How well do first-principles methods describe UCu2Sn (P63/mmc)?

Density. Calculations give 10.59 g/cm³ with PBE. Measurements give 10.72 g/cm³ (hexagonal).

Band gap. Calculations give 0.00 eV with PBE. In the lab it is 0 eV (ZrPt2Al type, a metal, no gap).